Q: What does PBE+D3(BJ) give for a sheet of GaS (P-6m2) (1 layer)?
A: The CBM depth below vacuum is 3.8 eV.

Q: What does r2SCAN+D3(BJ) give for the (10-10) surface plane of 4H-Ge (#194) (13.9 Å film, hydrogen-capped)?
A: The CBM depth below vacuum is 3.6 eV.

Task: estimate the PBE result for the (010) surface plane of AlNbO<sub>4</sub> (#30) (11.5 Å film).
Answer: CBM depth below vacuum 4.2 eV

Q: What does PBE give for the (11-20) surface plane of InAlN<sub>2</sub> (#156) (5.0 Å film)?
A: The CBM depth below vacuum is 4.4 eV.

Q: What does PBEsol0 give for a neutral oxygen monovacancy (site 4 of 4) in a sheet of W<sub>4</sub>S<sub>3</sub>O<sub>5</sub> (36-atom cell) (remark: doubtful)?
A: The CBM depth below vacuum is 3.8 eV.

Task: estimate the PBEsol result for the (11-20) surface plane of Hg<sub>2</sub>SeTe (#160) (4.5 Å film).
Answer: CBM depth below vacuum 3.9 eV

Task: estimate the PBE+D3(BJ) result for a sheet of CdSn<sub>3</sub>O<sub>4</sub> (#38) (2 layers) (remark: doubtful).
Answer: CBM depth below vacuum 4.3 eV

Task: estimate the PBE result for the (010) surface of TaNbO5 (P21/m) (7.7 Å film).
Answer: CBM depth below vacuum 4.0 eV

Q: What does HSE06@PBE give for a sheet of 2H-WTe<sub>2</sub> (4 layers) (remark: doubtful: the step to a band edge, which was taken from another method's bands, may not hold here)?
A: The CBM depth below vacuum is 3.4 eV.

Q: What does HSE06@PBE give for the (010) surface plane of LiCaN (#62) (3.6 Å film)?
A: The CBM depth below vacuum is 2.1 eV.

Q: What does HSE06@PBE give for the (11-20) surface plane of CdZnS<sub>2</sub> (#156) (5.9 Å film)?
A: The CBM depth below vacuum is 3.5 eV.

Q: What does HSE06@PBE give for the (11-20) surface plane of MgZnSe<sub>2</sub> (#160) (8.2 Å film)?
A: The CBM depth below vacuum is 3.4 eV.

Task: estimate the PBEsol+D3 result for the (11-20) surface plane of wurtzite InN (5.4 Å film).
Answer: CBM depth below vacuum 4.8 eV
Experiment gives InN (P63mc) an electron affinity of 5.8 eV (approximate value).

Q: What does PBE give for a sheet of Hf<sub>3</sub>ZrS<sub>4</sub>Se<sub>4</sub> (#6) (2 layers)?
A: The CBM depth below vacuum is 5.2 eV.

Q: What does PBEsol give for a sheet of WMoSe<sub>2</sub>Te<sub>2</sub> (#31) (1 layer) (remark: doubtful)?
A: The CBM depth below vacuum is 4.5 eV.

Task: estimate the PBE result for a sheet of Ge<sub>3</sub>S<sub>5</sub>Se (remark: doubtful).
Answer: CBM depth below vacuum 5.8 eV